Calculated properties

monoclinic zirconium(IV) oxide, lanthanum–niobium defect pair (LaZr–NbZr), energetically preferred configuration in each charge state by HSE06 (remark: not checked against measurements) -> change in formation energy at a hydrostatic volume change of -1.5% (charge 0) 173 meV, change in formation energy at a hydrostatic volume change of +1.5% (charge 0) -199 meV, change in formation energy at +2% biaxial strain in the (001) plane (charge 0) -303 meV, change in formation energy at -1% strain under uniaxial stress along [100] (charge 0) 48 meV, change in formation energy at +1% strain under uniaxial stress along [100] (charge 0) -57 meV
hydroxylated (001) face of anatase-phase TiO2 bearing 4.7 terminal OH groups per square nanometer, F atom (bonded to 2 Ti of the surface) of reacted NF3 (split into NO (with O from the slab, with no bond to the surface) and 3 × F (on Ti)), areal coverage of 0.78 per square nanometer by PBEsol ΔSCF on r2SCAN+rVV10 geometries (remark: not checked against measurements; the real surface's full reconstruction is left out; other products may be lower) -> core-level F 1s binding-energy shift (relative to F bonded to N in gaseous NF3) -4.39 eV
amorphous Ga-Zn oxide (Ga:Zn = 1:2), Zn atom (bonded to 3 O; to 4 O without the defect; 3.26 Å from the defect) at an O vacancy (charge +2; the missing O was bonded to 3 Zn; nearest metals Zn at 1.8 Å, Zn at 1.9 Å, Ga at 3.0 Å, Ga at 3.1 Å and Ga at 3.2 Å) by LAK on r2SCAN geometries (remark: such values missed their lab check; a learned potential made the glass; includes a lasting rearrangement of the glass) -> quadrupole coupling C_Q of ⁶⁷Zn 54.1 MHz
clean (110) surface of molybdenum, band of the C-C stretch of CH3 bonded to C (mixed with the symmetric N-C stretch of CH bonded to two C and N; the 3rd highest in wavenumber of 3 such; one mode per cell) at the reacting site after the step SiH3(NiPr2) → SiH3* + NiPr2*, computational cell 1.1 nm² in area by rev-vdW-DF2 (remark: the product may have lower forms) -> mean length of the stretching bonds 1.531 Å
aniline adsorbed on AlN(10-10), with one NH2 on each top Al and one H on each top N, 1.08 intact molecules per nm² by RPBE-D3//r2SCAN+rVV10 (remark: not checked against measurements) -> adsorption energy (negative if bound) -0.64 eV
clean Si(100) with a buckled-dimer p(2×2) reconstruction, reaction ZrCp(NMe2)3 → Zr(C5H5)(NMe2)2* + NMe2* (dissociative adsorption), simulation box cross-sectional area: 1.18 nm2 by r2SCAN+rVV10 -> change in the cell's outward dipole (with the products adsorbed, from the surface before the step) 0.94 e Å
Cl substituting for Si at the coincidence interface of B20 CoSi(001) with TiN(001), substitutional solute on the Si sublattice at 0.8 Å from the interfacial plane, 0.77 nm² per solute, 4:9 supercell matching, rotation 0°, in-plane strain in TiN of -2.4% and -2.4% by r2SCAN (remark: not checked against measurements; an idealized interface, with no sites tried inside the TiN; r2SCAN probably overstates its magnetism; the host has moments that may be an artifact; the interface was relaxed in a higher electronic state) -> segregation energy from a substitutional site in bulk CoSi (negative if bound) -3.22 eV
hexagonal lanthanum sesquioxide, zirconium–vacancy defect pair (ZrLa–VO), energetically preferred configuration in each charge state by DD-r2SCAN (remark: not checked against measurements) -> lowest principal value of the elastic dipole (positive if it expands the crystal) (charge +1, Fermi level at the valence band top) -6.8 eV, middle principal value of the elastic dipole (positive if it expands the crystal) (charge +1, Fermi level at the valence band top) -4.8 eV, highest principal value of the elastic dipole (positive if it expands the crystal) (charge +1, Fermi level at the valence band top) -0.2 eV